Task: estimate the r2SCAN meta-GGA result for rhombohedral Ga₅Cu₂O₂N in R3m.
Answer: D_calc 6.75 g/cc, E_compound − E_competing phases 163 meV per atom, cohesive energy of the solid 3.97 eV atom⁻¹ and DOS(EF) 0.14 per eV per atom

Q: What does r2SCAN+U+rVV10 give for monoclinic CoCu₂SbO₅ in P2₁/c?
A: The formation energy from the elements is -1.2 eV atom⁻¹.

Q: What does r2SCAN meta-GGA give for rhombohedral Sc₄N in R3̄m?
A: The formation energy from the elements is -0.8 eV atom⁻¹.

Task: estimate the r2SCAN+U result for AgTiO2 in C2/m.
Answer: formation energy from the elements -2.4 eV atom⁻¹

Task: estimate the r2SCAN+U result for BaNi4O8 in R-3m.
Answer: D_calc 4.68 g/cc and E_compound − E_competing phases 48 meV per atom

Q: What does r2SCAN meta-GGA give for monoclinic HfAuNaO₃ in C2/c?
A: The formation energy from the elements is -2.3 eV atom⁻¹.

Q: What does r2SCAN meta-GGA give for Ta2ON2 in P31m?
A: The total magnetic moment per atom is 0.0 Bohr magnetons per atom.

Task: estimate the r2SCAN+U result for orthorhombic Ni₂Sr₂O₅ in Pbam.
Answer: D_calc 5.58 g/cc, E_compound − E_competing phases 80 meV per atom and DOS(EF) 0.27 per eV per atom